First-principles data

HLE17 run on Br6CdCrK (P312), biaxially strained by +0.5% in the (0001) plane finished: largest local spin magnetic moment μ_spin = 3.360 Bohr magnetons
MS2 run on Sc4Se3Ti (Cmmm) (remark: not the ground state) finished: magnetic moment per atom = 0.4 μB per atom
r2SCAN+rVV10 run on C4H16B5NO11 (P1), biaxially strained by -1.5% in the (001) plane finished: mean in-plane stress σ∥ (positive = tensile) = -0.485 GPa
LAK run on NbVTi2O8 (C222), on the lattice of NbWTi2O8 finished: calculated band-gap energy = 0.0 eV